First-principles data

When the gas-phase conversion of W(CH3O)2Br3 to W(CH3O)3Br2 via protonolysis by CH3OH with release of HBr is calculated with transition-state theory with Eckart tunneling on ωB97M-V//ωB97X-D3(BJ) (remark: this method missed its lab check on rates; overstated, as the saddle lies below the reactants; strong spin-orbit coupling is left out), the log10 of the reaction efficiency k/k_coll at 100 °C in the high-pressure limit is -4.6, the log10 of the reaction efficiency k/k_coll at 200 °C in the high-pressure limit is -4.8, the log10 of the reaction efficiency k/k_coll at 300 °C in the high-pressure limit is -4.9 and the log10 of the reaction efficiency k/k_coll at 400 °C in the high-pressure limit is -5.0.
We ran transition-state theory with Eckart tunneling on ωB97M-V//ωB97X-D3(BJ) on the gas-phase conversion of Ni(CH2CHCH2)2 to Ni(CH2CHCH2)(PH2) via protonolysis by PH3 with release of CH3CHCH2 (remark: this method missed its lab check on rates) and found that its log10 of the reaction efficiency k/k_coll at 100 °C in the high-pressure limit is -17.8, its log10 of the reaction efficiency k/k_coll at 200 °C in the high-pressure limit is -14.9, its log10 of the reaction efficiency k/k_coll at 300 °C in the high-pressure limit is -13.0 and its log10 of the reaction efficiency k/k_coll at 400 °C in the high-pressure limit is -11.6.
When gas-phase ligand exchange between TaBr5 and GeH4 to form TaHBr4 and GeH3Br is calculated with transition-state theory with Eckart tunneling on ωB97M-V//ωB97X-D3(BJ) (remark: not checked against measurements), the log10 of the reaction efficiency k/k_coll at 100 °C in the high-pressure limit is -15.2, the log10 of the reaction efficiency k/k_coll at 200 °C in the high-pressure limit is -12.8, the log10 of the reaction efficiency k/k_coll at 300 °C in the high-pressure limit is -11.3 and the log10 of the reaction efficiency k/k_coll at 400 °C in the high-pressure limit is -10.1.
When the gas-phase protolysis SiF(NH2)3 + NH3 → Si(NH2)4 + HF is calculated with transition-state theory with Eckart tunneling on ωB97M-V//ωB97X-D3(BJ) (remark: this method missed its lab check on rates; part of the path wasn't followed, so the barrier may be higher), the log10 of the reaction efficiency k/k_coll at 100 °C in the high-pressure limit is -18.9, the log10 of the reaction efficiency k/k_coll at 200 °C in the high-pressure limit is -16.0, the log10 of the reaction efficiency k/k_coll at 300 °C in the high-pressure limit is -14.1 and the log10 of the reaction efficiency k/k_coll at 400 °C in the high-pressure limit is -12.8.
When the gas-phase insertion Ru(CH3)Cp(CO)2 + SiF2 → Ru(SiF2CH3)Cp(CO)2 is calculated with transition-state theory with Eckart tunneling on ωB97M-V//ωB97X-D3(BJ) (remark: this method missed its lab check on rates; one step's saddle wasn't found in DFT; may be far slower at low pressure), the log10 of the reaction efficiency k/k_coll at 100 °C in the high-pressure limit is -17.6, the log10 of the reaction efficiency k/k_coll at 200 °C in the high-pressure limit is -15.0, the log10 of the reaction efficiency k/k_coll at 300 °C in the high-pressure limit is -13.3 and the log10 of the reaction efficiency k/k_coll at 400 °C in the high-pressure limit is -12.1.
When the gas-phase silylation MoI4 + SiH2Cl2 → Mo(SiHCl2)I3 + HI is calculated with transition-state theory with Eckart tunneling on ωB97M-V//ωB97X-D3(BJ) (ωB97X-V for some structures) (remark: not checked against measurements), the log10 of the reaction efficiency k/k_coll at 100 °C in the high-pressure limit is -21.6, the log10 of the reaction efficiency k/k_coll at 200 °C in the high-pressure limit is -18.1, the log10 of the reaction efficiency k/k_coll at 300 °C in the high-pressure limit is -15.8 and the log10 of the reaction efficiency k/k_coll at 400 °C in the high-pressure limit is -14.1.
We ran transition-state theory with Eckart tunneling on ωB97M-V//ωB97X-D3(BJ) on the gas-phase protolysis MoO2(acac)2 + N2H4 → MoO2(NH2NH)(acac) + Hacac (Hacac: acetylacetone (enol), acac: acetylacetonate) (remark: this method missed its lab check on rates) and found that its log10 of the reaction efficiency k/k_coll at 100 °C in the high-pressure limit is -7.6, its log10 of the reaction efficiency k/k_coll at 200 °C in the high-pressure limit is -7.2, its log10 of the reaction efficiency k/k_coll at 300 °C in the high-pressure limit is -6.9 and its log10 of the reaction efficiency k/k_coll at 400 °C in the high-pressure limit is -6.7.
When the gas-phase conversion of TiBr4 to Ti(CH3S)Br3 via protonolysis by CH3SH with release of HBr is calculated with transition-state theory with Eckart tunneling on ωB97M-V//ωB97X-D3(BJ) (remark: this method missed its lab check on rates), the log10 of the reaction efficiency k/k_coll at 100 °C in the high-pressure limit is -15.8, the log10 of the reaction efficiency k/k_coll at 200 °C in the high-pressure limit is -13.4, the log10 of the reaction efficiency k/k_coll at 300 °C in the high-pressure limit is -11.8 and the log10 of the reaction efficiency k/k_coll at 400 °C in the high-pressure limit is -10.7.
We ran transition-state theory with Eckart tunneling on ωB97M-V//ωB97X-D3(BJ) on the insertion SiCl4(g) + GeH2(g) → GeH2ClSiCl3(g) (remark: this method missed its lab check on rates; may be far slower at low pressure) and found that its log10 of the reaction efficiency k/k_coll at 100 °C in the high-pressure limit is -6.3, its log10 of the reaction efficiency k/k_coll at 200 °C in the high-pressure limit is -5.9, its log10 of the reaction efficiency k/k_coll at 300 °C in the high-pressure limit is -5.6 and its log10 of the reaction efficiency k/k_coll at 400 °C in the high-pressure limit is -5.3.
We ran transition-state theory with Eckart tunneling on ωB97M-V//ωB97X-D3(BJ) on the gas-phase abstraction Ru(acac)3 + H → Ru(CH3C(O)CHC(CH2)O)(acac)2 + H2 (acac: acetylacetonate) (remark: not checked against measurements) and found that its log10 of the reaction efficiency k/k_coll at 100 °C in the high-pressure limit is -6.2, its log10 of the reaction efficiency k/k_coll at 200 °C in the high-pressure limit is -5.5, its log10 of the reaction efficiency k/k_coll at 300 °C in the high-pressure limit is -4.9 and its log10 of the reaction efficiency k/k_coll at 400 °C in the high-pressure limit is -4.5.
When the gas-phase protolysis PtH2(MeCp)(CH3) + H2 → PtH3(MeCp) + CH4 is calculated with transition-state theory with Eckart tunneling on ωB97M-V//ωB97X-D3(BJ) (remark: this method missed its lab check on rates; part of the path wasn't followed, so the barrier may be higher), the log10 of the reaction efficiency k/k_coll at 100 °C in the high-pressure limit is -29.9, the log10 of the reaction efficiency k/k_coll at 200 °C in the high-pressure limit is -24.3, the log10 of the reaction efficiency k/k_coll at 300 °C in the high-pressure limit is -20.6 and the log10 of the reaction efficiency k/k_coll at 400 °C in the high-pressure limit is -17.9.
When the gas-phase oxygen transfer Ir(C2H4)(acac) + N2O → IrO(C2H4)(acac) + N2 (acac: acetylacetonate) is calculated with transition-state theory with Eckart tunneling on ωB97M-V//ωB97X-D3(BJ) (remark: this method missed its lab check on rates; spin-contaminated; needs a change of spin, so may be far slower; strong spin-orbit coupling is left out; a far lower saddle may exist), the log₁₀ reaction probability per collision (100 °C, singlet surface, high-pressure limit) is -4.7, the log₁₀ reaction probability per collision (200 °C, singlet surface, high-pressure limit) is -4.6, the log₁₀ reaction probability per collision (300 °C, singlet surface, high-pressure limit) is -4.6 and the log₁₀ reaction probability per collision (400 °C, singlet surface, high-pressure limit) is -4.5.
We ran transition-state theory with Eckart tunneling on ωB97M-V//ωB97X-D3(BJ) on the gas-phase protolysis Mo((CH3)3CN)2Cl2 + HCOOH → Mo((CH3)3CN)2(HCOO)Cl + HCl (remark: this method missed its lab check on rates; a lower saddle may exist) and found that its log10 of the reaction efficiency k/k_coll at 100 °C in the high-pressure limit is -9.3, its log10 of the reaction efficiency k/k_coll at 200 °C in the high-pressure limit is -8.6, its log10 of the reaction efficiency k/k_coll at 300 °C in the high-pressure limit is -8.1 and its log10 of the reaction efficiency k/k_coll at 400 °C in the high-pressure limit is -7.7.
When the gas-phase abstraction Cu(P(CH3)3)(acac) + OH → Cu(P(CH2)(CH3)2)(acac) + H2O (acac: acetylacetonate) is calculated with transition-state theory with Eckart tunneling on ωB97M-V//ωB97X-D3(BJ) (remark: not checked against measurements; in ωB97M-V at 300 °C it's limited by collisions, so only an upper bound; overstated, as the saddle lies below the reactants; the pair may be trapped as a complex), the log10 of the reaction efficiency k/k_coll at 100 °C in the high-pressure limit is 0.0, the log10 of the reaction efficiency k/k_coll at 200 °C in the high-pressure limit is 0.0, the log10 of the reaction efficiency k/k_coll at 300 °C in the high-pressure limit is 0.0 and the log10 of the reaction efficiency k/k_coll at 400 °C in the high-pressure limit is -0.2.
We ran transition-state theory with Eckart tunneling on ωB97M-V//ωB97X-D3(BJ) on the gas-phase reaction Mo(cyclo[CH2CHCHCHCHCHCH])(CO)2 + Si(OH)2(OSiH3)2 → MoH(cyclo[CH2CHCHCHCHCHCH])(OSi(OH)(OSiH3)2)(CO)2 (second reactant: a molecular model of a geminal silanol; surface modeled: silica) (remark: not checked against measurements; overstated, as the saddle lies below the reactants) and found that its log10 of the reaction efficiency k/k_coll at 100 °C in the high-pressure limit is -6.3 and its log10 of the reaction efficiency k/k_coll at 200 °C in the high-pressure limit is -6.6.
We ran transition-state theory with Eckart tunneling on ωB97M-V//ωB97X-D3(BJ) on the oxidative addition of CH3CH2I at the Rh centre of Rh(Me-amd)(CO) in the gas phase to yield Rh(Me-amd)(C2H5)I(CO) (Me-amd: N,N'-dimethylacetamidinate) (remark: this method missed its lab check on rates; overstated, as the saddle lies below the reactants; may be far slower at low pressure; backside and radical paths weren't searched) and found that its log10 of the reaction efficiency k/k_coll at 100 °C in the high-pressure limit is -2.1, its log10 of the reaction efficiency k/k_coll at 200 °C in the high-pressure limit is -3.1, its log10 of the reaction efficiency k/k_coll at 300 °C in the high-pressure limit is -3.7 and its log10 of the reaction efficiency k/k_coll at 400 °C in the high-pressure limit is -4.1.
We ran transition-state theory with Eckart tunneling on ωB97M-V//ωB97X-D3(BJ) on the gas-phase conversion of WOClI3 to WOI4 via protonolysis by HI with release of HCl (remark: this method missed its lab check on rates) and found that its log10 of the reaction efficiency k/k_coll at 100 °C in the high-pressure limit is -11.8, its log10 of the reaction efficiency k/k_coll at 200 °C in the high-pressure limit is -10.3, its log10 of the reaction efficiency k/k_coll at 300 °C in the high-pressure limit is -9.3 and its log10 of the reaction efficiency k/k_coll at 400 °C in the high-pressure limit is -8.6.
When the gas-phase conversion of Ta(CH3O)Cl4 to Ta(CH3O)2Cl3 via protonolysis by CH3OH with release of HCl is calculated with transition-state theory with Eckart tunneling on ωB97M-V//ωB97X-D3(BJ) (remark: this method missed its lab check on rates; overstated, as the saddle lies below the reactants), the log10 of the reaction efficiency k/k_coll at 100 °C in the high-pressure limit is -3.8, the log10 of the reaction efficiency k/k_coll at 200 °C in the high-pressure limit is -4.2, the log10 of the reaction efficiency k/k_coll at 300 °C in the high-pressure limit is -4.4 and the log10 of the reaction efficiency k/k_coll at 400 °C in the high-pressure limit is -4.5.
We ran transition-state theory with Eckart tunneling on ωB97M-V//ωB97X-D3(BJ) on the gas-phase ligand exchange Ta(CH3O)5 + AlCl3 → Ta(CH3O)4Cl + Al(CH3O)Cl2 (remark: not checked against measurements; in ωB97M-V at 300 °C it's limited by collisions, so only an upper bound; overstated, as the saddle lies below the reactants; the pair may be trapped as a complex) and found that its log10 of the reaction efficiency k/k_coll at 100 °C in the high-pressure limit is 0.0, its log10 of the reaction efficiency k/k_coll at 200 °C in the high-pressure limit is 0.0, its log10 of the reaction efficiency k/k_coll at 300 °C in the high-pressure limit is 0.0 and its log10 of the reaction efficiency k/k_coll at 400 °C in the high-pressure limit is 0.0.
When gas-phase silyl group transfer between NbI5 and SiHCl3 producing Nb(SiCl3)I4 and HI is calculated with transition-state theory with Eckart tunneling on ωB97M-V//ωB97X-D3(BJ) (remark: not checked against measurements), the log10 of the reaction efficiency k/k_coll at 100 °C in the high-pressure limit is -21.1, the log10 of the reaction efficiency k/k_coll at 200 °C in the high-pressure limit is -18.1, the log10 of the reaction efficiency k/k_coll at 300 °C in the high-pressure limit is -16.1 and the log10 of the reaction efficiency k/k_coll at 400 °C in the high-pressure limit is -14.7.
When the gas-phase protolysis Zn(C2H5)2 + H2O2 → Zn(C2H5)(OOH) + C2H6 is calculated with transition-state theory with Eckart tunneling on ωB97M-V//ωB97X-D3(BJ) (remark: this method missed its lab check on rates), the log10 of the reaction efficiency k/k_coll at 100 °C in the high-pressure limit is -12.6, the log10 of the reaction efficiency k/k_coll at 200 °C in the high-pressure limit is -11.1, the log10 of the reaction efficiency k/k_coll at 300 °C in the high-pressure limit is -10.1 and the log10 of the reaction efficiency k/k_coll at 400 °C in the high-pressure limit is -9.3.
When the gas-phase abstraction Ni(N,N,N',N'-tetramethylethylenediamine)Cl2 + Cl → Ni(CH3N(CH3)CH2CHN(CH3)CH3)Cl2 + HCl (tmeda: tetramethylethylenediamine) is calculated with transition-state theory with Eckart tunneling on ωB97M-V//ωB97X-D3(BJ) (remark: not checked against measurements; spin-contaminated; part of the path wasn't followed, so the barrier may be higher; overstated, as the saddle lies below the reactants), the log10 of the reaction efficiency k/k_coll at 100 °C in the high-pressure limit is 0.0, the log10 of the reaction efficiency k/k_coll at 200 °C in the high-pressure limit is -0.2, the log10 of the reaction efficiency k/k_coll at 300 °C in the high-pressure limit is -0.5 and the log10 of the reaction efficiency k/k_coll at 400 °C in the high-pressure limit is -0.8.